{"compound": "a shorted capacitor of wurtzite ZnO (0001) between Ti-ended TiC(111) electrodes", "system": "8 cation planes thick, rock-salt TiC strained to fit the film, single domain, planes counted from the interface that the polarization points away from", "method": "r2SCAN+rVV10", "remark": "not checked against measurements; the electrode is strained by up to 5.7%; an interface reacted", "out-of-plane polar cation–anion displacement δz in cation plane 1 [angstrom]": 0.73, "out-of-plane polar cation–anion displacement δz in cation plane 2 [angstrom]": 0.70, "out-of-plane polar cation–anion displacement δz in cation plane 3 [angstrom]": 0.68, "out-of-plane polar cation–anion displacement δz in cation plane 4 [angstrom]": 0.66, "out-of-plane polar cation–anion displacement δz in cation plane 5 [angstrom]": 0.66, "out-of-plane polar cation–anion displacement δz in cation plane 6 [angstrom]": 0.66}
{"compound": "short-circuited TiN(111)/Al0.67Sc0.33N(0001)/TiN(111) capacitor with a wurtzite film and Ti-terminated electrodes", "system": "8 cation planes thick, ordered alloy with zigzag chains of the rarer cation, rock-salt TiN strained to fit the film, abrupt single-domain model, polarized from bottom to top, with one added H atom in the layer of cation plane 4 from the bottom, one per 55 Å², neutral cell, planes counted from the interface that the polarization points away from", "method": "r2SCAN+rVV10", "remark": "not checked against measurements; the electrode is strained by up to 5.6%", "out-of-plane polar cation–anion displacement δz in cation plane 1 [angstrom]": 0.58, "out-of-plane polar cation–anion displacement δz in cation plane 2 [angstrom]": 0.47, "out-of-plane polar cation–anion displacement δz in cation plane 3 [angstrom]": 0.46, "out-of-plane polar cation–anion displacement δz in cation plane 4 [angstrom]": 0.56, "out-of-plane polar cation–anion displacement δz in cation plane 5 [angstrom]": 0.58, "out-of-plane polar cation–anion displacement δz in cation plane 6 [angstrom]": 0.58}
{"compound": "a shorted capacitor of wurtzite Al0.86B0.14N (0001) between N-ended NbN(111) electrodes", "system": "8 cation planes thick, ordered alloy with zigzag chains of the rarer cation, rock-salt NbN strained to fit the film, single domain, planes counted from the interface that the polarization points away from", "method": "r2SCAN+rVV10", "remark": "not checked against measurements; an electrode reconstructed; an interface reacted", "out-of-plane polar cation–anion displacement δz in cation plane 1 [angstrom]": 0.57, "out-of-plane polar cation–anion displacement δz in cation plane 2 [angstrom]": 0.54, "out-of-plane polar cation–anion displacement δz in cation plane 3 [angstrom]": 0.54, "out-of-plane polar cation–anion displacement δz in cation plane 4 [angstrom]": 0.54, "out-of-plane polar cation–anion displacement δz in cation plane 5 [angstrom]": 0.55, "out-of-plane polar cation–anion displacement δz in cation plane 6 [angstrom]": 0.55}
{"compound": "a shorted capacitor of wurtzite Al0.67Sc0.33N (0001) between Pt(111) electrodes", "system": "8 cation planes thick, ordered alloy with zigzag chains of the rarer cation, fcc Pt strained to fit the film, abrupt single-domain model, polarized from bottom to top, with one added H atom in the layer of cation plane 4 from the bottom, one per 55 Å², neutral cell, planes counted from the interface that the polarization points away from", "method": "r2SCAN+rVV10", "remark": "not checked against measurements", "out-of-plane polar cation–anion displacement δz in cation plane 1 [angstrom]": 0.38, "out-of-plane polar cation–anion displacement δz in cation plane 2 [angstrom]": 0.45, "out-of-plane polar cation–anion displacement δz in cation plane 3 [angstrom]": 0.44, "out-of-plane polar cation–anion displacement δz in cation plane 4 [angstrom]": 0.54, "out-of-plane polar cation–anion displacement δz in cation plane 5 [angstrom]": 0.55, "out-of-plane polar cation–anion displacement δz in cation plane 6 [angstrom]": 0.55}